Simulation summary

[transition-state theory on ωB97M-V//r²SCAN+rVV10] amorphous SiO2 with 4.1 OH per nm², reaction O-H* + Ru(acac)2(CO)2 → O-Ru(acac)(CO)2* + Hacac (Ru(acac)2(CO)2 = bis(acetylacetonato)dicarbonylruthenium) at a full inhibitor layer of acetic acid (bound by AcOH + OH* → C2H3O2* + H2O; 3.4 per nm²), less one molecule per cell,, 1.45 nm² cell, gas at 10 Pa (remark: not checked against measurements; one patch of a glass that a learned potential made; the slab has a lower form; with estimated vibrations): Arrhenius activation energy of the reaction from the adsorbed state (250 °C) = 1.26 eV, log10 of the rate constant of the reaction from the adsorbed state in s⁻¹ (250 °C) = -0.8, log10 of the reverse rate constant in s⁻¹ (250 °C) = 5.9, Arrhenius activation energy of desorption of the gaseous product (250 °C) = 1.14 eV, log10 of the rate constant of desorption of the gaseous product in s⁻¹ (250 °C) = 7.9, log10 of the reaction probability per collision (250 °C) = -10.4
[DFT (LDA)] L12 Al3Sc Σ5 (310)[001] symmetric tilt boundary with Mn replacing Al, GB solute coverage = 0.95 atoms nm⁻²: magnetic moment of the Mn solute = 1.88 μB
[HSE06 ΔSCF on r²SCAN+rVV10 geometries] pristine (-111) facet of m-HfO2, Si atom (in C4H12NSi; bonded to 2 H and N, and to O of the surface) of reacted SiH2(NHtBu)2 (split into C4H12NSi (on Hf and O) and C4H10N (on Hf)), coverage 0.76 × 10¹⁴ cm⁻² (remark: its lab check passed, but had no case like this; other products may be lower): core-level Si 2p3/2 binding energy (from the vacuum level of the adsorbate-free surface, calibrated to one measured line) = 107.21 eV
[optB88-vdW//rev-vdW-DF2] cyclo[CCH2CH2CHCHCH2CH2CH] adsorbed on Ir(111) precovered with 5.0 O per nm², lateral cell area: 1.61 nm² (remark: the same calculation in rev-vdW-DF2 missed its lab check on clean surfaces): formation energy (against CH4(g) and H2(g)) = 6.49 eV
[DFT-r2SCAN] a-InGaZnO4 cooled at a rate of 3 × 10¹² K/s, Zn atom (bonded to 4 O at 1.96 to 2.12 Å), sample 3, generated by quenching, no defect introduced (remark: such values missed their lab check; a learned potential made the glass): quadrupole coupling C_Q of ⁶⁷Zn = 25.7 MHz, field-gradient asymmetry η = 0.14
[r²SCAN molecular dynamics] fluorinated α-Al2O3(0001), with 5.1 terminal F and 5.1 bridging F per nm², recoil ejection of F from the surface, PKA: outermost F with 1 F–Al bond to the surface, E_PKA = 8.106 eV, direction: outward normal, cell: 1.37 nm², temperature: 0 K, one trajectory: kinetic energy of the F along the normal (at 6.21 fs) = 6.15 eV, kinetic energy of the F along the normal (at 13.74 fs) = 3.81 eV, kinetic energy of the F along the normal (at 21.71 fs) = 2.32 eV, kinetic energy of the F along the normal (at 34.32 fs) = 1.27 eV, kinetic energy of the F along the normal (at 50.98 fs) = 0.76 eV, kinetic energy of the F along the normal (at 68.98 fs) = 0.55 eV
[r²SCAN ΔSCF on r²SCAN+rVV10 geometries] clean NiAl(110) slab, C atom (bonded to H, N and C; one of 2 alike) of intact adsorbed pyridine, coverage 1.08 × 10¹⁴ cm⁻² (remark: not checked against measurements): core-level C 1s binding-energy shift (relative to C bonded to H, N and C in gaseous pyridine, after adding the adsorbate-free surface's work function) = -1.19 eV, initial-state part of the C 1s shift (relative to C bonded to H, N and C in gaseous pyridine, after adding the adsorbate-free surface's work function) = 1.94 eV, final-state (screening) part of the C 1s shift (relative to C bonded to H, N and C in gaseous pyridine, after adding the adsorbate-free surface's work function) = -3.13 eV
[ωB97M-V//PBE0-D3(BJ)] gaseous SbBr: ground-state spin multiplicity = 3
[r²SCAN+rVV10//rev-vdW-DF2] SiF3 adsorbate on the Si termination of hexagonal MoSi2(10-11) (remark: the same calculation in rev-vdW-DF2 missed its lab check): formation energy (against HF(g), SiH4(g) and H2(g)) = -4.74 eV
[DFT (LDA)] gadolinium-doped wurtzite Al0.75Sc0.25N (4.17% of cation sites), 0 GPa, one Al34Sc12Gd2N48 quasirandom supercell, spatially uniform +P to −P switching through P6_3/mmc: spontaneous polarization (half the charge switched along c) = 113.7 μC/cm²
[rev-vdW-DF2] free-standing 2H-MoSe2 monolayer with an adsorbed Hf atom (remark: the same atoms are lower as another defect; not checked against measurements): formation energy when neutral (from hcp Hf) = 4.18 eV
[DFT-PBEsol] Ru in P6_3/mmc, Au impurity on the (0001) surface, (01-19) vicinal slab, no reconstruction, alternating A/B steps, avg. terrace width 10.5 Å, step type: B (close-packed, triangular microfacet), coverage: 1 Au per 8.1 Å of step, configuration: step-attached adatom: height above the unrelaxed step edge = 0.05 Å, offset from the unrelaxed step edge towards the lower terrace = 2.31 Å, shortest Au-Ru distance = 2.67 Å
[rev-vdW-DF2] Ti(NH3)F* → TiF* + NH3* on N/Ti-terminated TiN(100) (remark: this method missed its lab check): activation barrier from the adsorbed reactant = 0.58 eV
[r²SCAN+rVV10] Si3N4 (amorphous, 4.3 NH2 + 4.3 NH per nm²), B atom (bonded to 3 F, and to N of the surface) of intact adsorbed BF3, coverage 0.86 × 10¹⁴ cm⁻² (remark: one small patch, and a learned potential made the glass; the surface is metastable, as it has a lower form): shortest bond length B-F = 1.38 Å, longest bond length B-F = 1.39 Å, bond length B-N (to the surface) = 1.63 Å, height above the adsorbate-free surface's top heavy atom = 0.0 Å
[r²SCAN+rVV10] Si(100)-(2×1) surface with every surface dimer terminated by one F per atom, etch step (*Ge)(*Si)SiF2 → the surface without it + SiF2(g) (SiF2 leaving; once the site has reacted with 1 F2; Ge in place of one of the site's Si neighbours), A = 1.18 nm² per surface cell: zero-point correction to the reaction energy (to the separated products) = -0.11 eV
[B3LYP-D4/C-PCM] the third transition state in the aqueous cleavage of the Ge-H bond of Ge(SiH3)(OH)2-H (a cluster model of SiGe) by F⁻, 3 further explicit waters, etchant at 1 mol/L, associative path; at this point: H transfer: Ge-H distance (bond to the leaving group) = 3.438 Å, magnitude of the imaginary frequency = 1029 cm-1
[r²SCAN+rVV10] polar orthorhombic (Pca21) HfO2 with Y on 3.12% of the cation sites, Sc on 3.12% of the cation sites and compensating vacancies on 1.56% of the O sites, stress-free, one quasi-random Hf30YScO63 cell, uniform polarization reversal with the polar and spacer layers swapping roles (remark: another path to the same state is lower): volume per cation site (at the transition state) = 35.46 Å³, calculated band gap (at the transition state) = 4.17 eV
[DD-RSH-CAM] GeAsSe in Pnna, Br_Se center (remark: this method missed its lab check): transition level above valence band (+1/-1) = 1.68 eV, transition level below conduction band (+1/-1) = 0.80 eV
[RPBE + transition-state theory with r²SCAN vibrations] TiSi in Pnma, stoichiometric compound (remark: the same calculation in r2SCAN missed its lab check on diffusion in compounds; leaves out a mechanism that could be faster; a lower path may exist): Arrhenius activation energy at 300 °C of the net-transport (not tracer) diffusivity of Si (along c) = 4.72 eV, log10 of the net-transport (not tracer) diffusivity of Si in cm²/s at 100 °C (along c) = -63.4, log10 of the net-transport (not tracer) diffusivity of Si in cm²/s at 300 °C (along c) = -41.2, log10 of the net-transport (not tracer) diffusivity of Si in cm²/s at 400 °C (along c) = -35.0
[r²SCAN+rVV10] wurtzite AlN co-doped with 12.5% Mg and 12.5% Hf on the cation sublattice, with the dopants filling adjacent basal planes one after another, relaxed lattice, Al36Mg6Hf6N48 simulation cell, single ferroelectric domain (remark: this method missed its lab check): piezoelectric constant d33 = 5.8 pm/V, piezoelectric constant d31 = -2.4 pm/V, piezoelectric constant d15 = -5.3 pm/V, piezoelectric constant d33,f of a clamped film (along c) = 4.10 pm/V
[ωB97M-V/SMD//B3LYP-D4] first transition state in the aqueous cleavage of the Si-O bond of Si(OH)2-O in the ring Si(OH)2O(SiH2O) (a cluster model of strained SiO2) by water, 3 further explicit waters, in pure water, associative path; at this point: Si-O forms: Si-O Wiberg bond order (bond to the leaving group) = 0.63, intrinsic atomic orbital charge on the central Si = 1.91 e, intrinsic atomic orbital charge on the leaving O = -1.02 e, Si-O Wiberg bond order (forming bond) = 0.11
[harmonic transition-state theory on rev-vdW-DF2] the reaction Mo(acac)* + O* → Mo(CH3C(O)CC(CH3)O)* + OH* on Mo(110), acac: acetylacetonate (remark: this method missed its lab check on barriers; the barrier may be far too high, as the path may not begin at the reactant's lowest pose): log10 of the forward rate constant in s⁻¹ (200 °C, per site at unit coverages) = -4.6, log10 of the forward rate constant in s⁻¹ (300 °C, per site at unit coverages) = -1.6, log10 of the forward rate constant in s⁻¹ (400 °C, per site at unit coverages) = 0.6, log10 of the backward rate constant in s⁻¹ (300 °C, per site at unit coverages) = 4.5
[DFT-r2SCAN] H at the Σ9 (221)[1-10] symmetric tilt grain boundary in fcc Cu, most stable interstitial site, one solute atom per 0.77 nm² (remark: this method missed its lab check): segregation energy from an interstitial site in bulk Cu (negative if bound) = -0.20 eV
[DFT-r2SCAN] amorphous In-Ga-Zn oxide (In:Ga:Zn = 1:2:1), In atom (bonded to 5 O; 3.78 Å from the defect) at an O vacancy holding one H (charge +1; as H on metal; the missing O was bonded to 1 In and 2 Ga; nearest metals Ga at 1.8 Å, In at 1.9 Å, Ga at 2.2 Å, Ga at 3.6 Å and Ga at 3.7 Å) (remark: not checked against measurements; a learned potential made the glass; includes a lasting rearrangement of the glass; without the cell's charged background, about 0.2 eV higher per unit of positive charge; with the core hole its sign may differ): initial-state In 1s binding-energy shift (relative to its element's mean in the defect-free film) = 0.11 eV, initial-state In 1s binding-energy shift (relative to the same atom without the defect) = -0.01 eV